At the HSE06-D3//r2SCAN+rVV10 level, SiMe2Cl2 adsorbed on bare Ge(100), with buckled dimers (p(2×2)) (non-dissociative adsorption, θ = 0.78 nm⁻²) (remark: the same calculation in r2SCAN+rVV10 missed its lab check; at best metastable, as a reacted form is lower in r2SCAN+rVV10) shows an adsorption energy (negative if bound) of -0.70 eV.

At the RPBE//rev-vdW-DF2 level, SiO surface species on a NbSi<sub>2</sub>(10-12) slab with silicon termination (remark: the same calculation in rev-vdW-DF2 missed its lab check) shows an adsorption energy E<sub>ads</sub> (negative = bound) of -2.11 eV and a reaction energy to form it from the gases H<sub>2</sub>O, SiH<sub>4</sub> and H<sub>2</sub> of -0.76 eV.

At the RPBE-D3//r2SCAN+rVV10 level, BF<sub>3</sub> adsorbed on OH-terminated amorphous SiO<sub>2</sub> (4.1 OH nm⁻²) (non-dissociative adsorption, θ = 0.69 nm⁻²) (remark: the same calculation in r2SCAN+rVV10 missed its lab check; one small patch, and a learned potential made the glass; the surface is metastable, as it has a lower form; at best metastable, as a reacted form is lower in r2SCAN+rVV10) shows an adsorption energy (negative if bound) of -0.46 eV.

At the ωB97M-V//r2SCAN+rVV10 level, CH2 adsorbed on fluorinated monoclinic HfO2(-111), with 18.3 F per nm² (coverage 0.76 per nm², intact) (remark: not checked against measurements; the surface is metastable, as it has a lower form; a bond of the surface opens) shows an adsorption energy (negative if bound) of -2.33 eV.

At the vdW-DF2 level, hexafluoroacetylacetone (enol) adsorbed on Ru(0001), with a full layer of H in fcc hollows (non-dissociative adsorption, θ = 0.99 nm⁻²) (remark: not checked against measurements) shows an adsorption energy (negative if bound) of -0.53 eV.

At the RPBE//rev-vdW-DF2 level, MoCl5 adsorbed on Si-terminated Mo3Si(110) precovered with 5.2 I per nm² (1.35 nm² cell) (remark: the same calculation in rev-vdW-DF2 missed its lab check on clean surfaces; an adsorbed state may be short-lived) shows an adsorption energy E<sub>ads</sub> (negative = bound) of -0.02 eV.

At the rev-vdW-DF2 level, atomic O adsorbed on bare Au(111) (coverage 0.86 per nm²) (remark: the same calculation in r2SCAN+rVV10 missed its lab check; the real surface's reconstruction is left out) shows an adsorption energy (negative if bound) of -3.39 eV and an E<sub>ad</sub> referenced to 0.5 O<sub>2</sub> of -0.30 eV.

At the ωB97M-V//r2SCAN+rVV10 level, Si(nPr)Cl3 adsorbed on bare Cu2O(111) (non-dissociative adsorption, θ = 0.81 nm⁻²) (remark: not checked against measurements; at best metastable, as a reacted form is lower in r2SCAN+rVV10) shows an adsorption energy (negative if bound) of -1.24 eV.

At the vdW-DF2 level, GaEt3 adsorbed on bare TiN(100) (non-dissociative adsorption, θ = 0.86 nm⁻²) (remark: the same calculation in r2SCAN+rVV10 missed its lab check) shows an adsorption energy (negative if bound) of -0.92 eV.

According to HSE06-D3//r2SCAN+rVV10, Si(100)-(2×1) with one Cl on each dimer atom and adsorbed GeH<sub>4</sub> (non-dissociative adsorption, θ = 0.85 nm⁻²) (remark: not checked against measurements) has an adsorption energy (negative if bound) of -0.18 eV.

At the HSE06-D3//r2SCAN+rVV10 level, WF<sub>6</sub> adsorbed on the hydroxylated bixbyite In<sub>2</sub>O<sub>3</sub> (111) surface (3.4 bridging OH nm⁻²) (non-dissociative adsorption, θ = 0.56 nm⁻²) (remark: not checked against measurements; at best metastable, as a reacted form is lower in r2SCAN+rVV10; a bond of the surface opens) shows an adsorption energy (negative if bound) of -1.96 eV.

At the optB88-vdW//rev-vdW-DF2 level, cyclo[CH(CH2CH3)CH2CH2CH2CH2] adsorbed on Ni(111) (remark: the same calculation in rev-vdW-DF2 missed its lab check) shows an adsorption energy E<sub>ads</sub> (negative = bound) of -0.88 eV and a formation energy w.r.t. CH<sub>4</sub>(g) + H<sub>2</sub>(g) of 3.77 eV.